* titanium niobium carbide (Ti₅Nb₃C₄) (space group Cm, No. 8), Vac_{Nb}× defect (site 2 of 2), 24-atom simulation cell: hybrid DFT (HSE06) density of states within about 0.4 eV of the Fermi level 0.393 states/eV per atom